DFT results

With HSEsol, we obtain for Ta substituting for Pt in VPt3 (Pm-3m) (1 in 24) a D(E) averaged from about 0.4 eV below to about 0.4 eV above EF of 0.367 states/eV per atom, a spin polarization P close to the Fermi level of 32.14 %, a net magnetic moment of the simulation cell (spin only) of 14.61 μB and a highest spin moment of any atom of 1.909 μB.

With DFT-PBEsol, we obtain for the (010) face of PbCuF4 (C2/m) (11.5 Å film) an electron affinity χ of 6.95 eV.

With DFT-r2SCAN, we obtain for the (11-20) surface of Ba4SSe3 (R-3m) (9.2 Å film) an electron affinity χ of 1.71 eV.

Calculations on Cu4SiGeS6 (P1) with PBEsol+D3(BJ) (remark: doubtful: it includes the strain energy of another functional's geometry) yield a ΔEf of -0.46 eV/atom.

With AM05, we obtain for In7GaP3As5 (P1) a computed energy gap between occupied and unoccupied states of 0.000 eV.

Calculations on the (110) face of KAgC2 (P4/mmm) (14.9 Å film) with DFT-PBEsol yield an E_surf of 0.15 J m-2.

With MACE-MPA-0 (machine-learned potential), we obtain for MgCd2Hg2Se5 (I-4m2) a ΔEf of -0.59 eV/atom.

With N12, we obtain for a slab cut parallel to the (10-10) plane of CaPtAl (about 12 Å thick (on the ordered crystal's own axes)) (remark: doubtful) a D(E) averaged from about 0.2 eV below to about 0.2 eV above EF of 0.489 states/eV per atom.